DFT results

Calculations on the (100) surface of HfTiGe2Si2 (space group C2) (4.4 Å film) with GGA-PBEsol yield an electron work function of 4.19 eV.
With SCAN, we obtain for a neutral germanium-site vacancy (next to 4 Si) in Ge3Si2Sn (space group I-4m2) (supercell size: 54 atoms, reference: pure elements) (remark: doubtful: it includes the strain energy of another functional's geometry) a defect formation energy of 3.02 eV.
Calculations on rock salt ClCs with HSE06@PBE yield a calculated smallest direct gap of 6.372 eV. In the lab, ClCs (ClCs type, Pm-3m) shows a band gap of 8.3 eV (mostly low-temperature values).
Calculations on MoCrAl (space group I4mm) with GGA-PBEsol yield an atomic volume of 13.8 Å³/atom.
Calculations on a neutral tungsten-site vacancy in N2TiW (space group Pmm2) (calculated in a cell of 32 atoms) with HSEsol yield a calculated energy separation between the highest filled and lowest empty states of 0.000 eV.
With GGA-PBE, we obtain for KTlI2 (space group P4/mmm) an a-axis length of 4.319 Å, a c of 8.608 Å, a density of 5.143 g/cm^3, a mean distance to the closest neighbouring atom of 3.734 Å and a shortest nearest-neighbor distance of 3.731 Å.
Calculations on a (100) slab of Al3AsP2 (space group Pmn21) (7.9 Å thick film) with r2SCAN+D3(BJ) (remark: doubtful: it includes the strain energy of another functional's geometry) yield a surface energy per unit area of 1.09 J m⁻².
Calculations on a (001) slab of NiSn (space group Pnma) (8.7 Å thick film) with LDA (remark: doubtful: it includes the strain energy of another functional's geometry) yield a surface energy per unit area of 1.24 J m⁻².
With GGA-PBE, we obtain for a (100) slab of HfSeSi (space group P4/nmm) (7.1 Å thick film) an IP of 4.89 eV.
With LDA, we obtain for the (110) surface of zinc-blende NbN (space group F-43m) (6.7 Å film) an electronic density of states near the Fermi level (within about 0.2 eV) of 0.233 states/eV per atom.
With PET-MAD-S 1.6 (machine-learned potential), we obtain for AlAs3Ga5P3 (space group Pm) an E_f of -0.50 eV/atom.
Calculations on a substitutional zinc impurity at the gallium site in GaHf2Sb3 (space group P-4m2) (1 out of 4) with GGA-PBEsol yield an a-axis length of 3.880 Å, a c of 8.572 Å, a ⟨dNN⟩ (dopant site, 8-fold coordination) of 2.852 Å and a per-atom volume change ΔV/V0 of -0.115 %.